DFT results

Calculations on [ZnF₃(OH)]2- in aqueous media (tetrahedral, singlet) with ωB97M-V/SMD//B3LYP-D4 with no outer waters yield a Wiberg bond order from Zn to F of 0.15 and a Wiberg bond order from Zn to hydroxide of 0.22.